| compound | case | method | remark | vertical trap level E_T − E_V(a-HfO₂) for charge 0 → +1 [eV] | Franck-Condon relaxation energy in charge state +1 after the vertical transition from 0 [eV] | configuration coordinate displacement ΔQ for the +1/0 transition [amu^½ Å] |
|---|---|---|---|---|---|---|
| N replacing O near the interface of an amorphous HfO₂ layer on amorphous SiO₂ | 1.3 Å into the amorphous HfO2 from interface 1, at a site bonded to 3 Hf | HSE06 | one site in one model; a metastable level; includes a wider rearrangement of the stack; not converged with the cell's size; this method missed its lab check; includes rebonding | -0.18 | 2.25 | 24.8 |